* P4 Si1 Sn1 Zn2 (space group No. 82), (101)-oriented surface, terminated by Zn over P: DFT-r2SCAN electron work function 5.1 eV
* In1 Pt2 U2 (space group No. 127), (110)-oriented surface, terminated by Pt over U2Pt2: DFT-r2SCAN electron work function 4.1 eV
* C5 Hf1 Ti5 (space group No. 12), (001)-oriented surface, terminated by TiC over C: DFT-r2SCAN electron work function 4.2 eV
* Cu1 Pt3 Si4 Y2 (space group No. 115), (100)-oriented surface, terminated by YPtCuSi2 over YPt2Si2: DFT-r2SCAN electron work function 4.3 eV
* Ir2 Si1 (space group No. 62), (101)-oriented surface, terminated by Si over Ir: DFT-r2SCAN electron work function 5.1 eV
* YNi2Al3 (space group P6/mmm), (10-10) surface, ending in Ni over Y: DFT-r2SCAN electron work function 3.4 eV
* CaLaRh2N2 (space group P-4m2), (101) surface, ending in Rh over Ca: DFT-r2SCAN electron work function 3.2 eV
* C2 Co1 La1 (space group No. 9), (110)-oriented surface, terminated by half a plane of La over Co: DFT-r2SCAN electron work function 2.4 eV
* Ge2 Ru3 Si1 Zr3 (space group No. 189), (11-21)-oriented surface, terminated by 2 Ge over 2 Zr: DFT-r2SCAN electron work function 4.2 eV
* Ga4SbAs3 (space group P-43m), (210) surface, ending in half a plane of Ga over SbAs: r2SCAN+rVV10 electron work function 4.1 eV
* BaRh2 (space group Fd-3m), (100) surface, ending in 2 Rh over Ba: DFT-r2SCAN electron work function 3.3 eV
* As3 Ba2 Ti1 (space group No. 63), (100)-oriented surface, terminated by BaAs over TiAs: r2SCAN+rVV10 electron work function 2.1 eV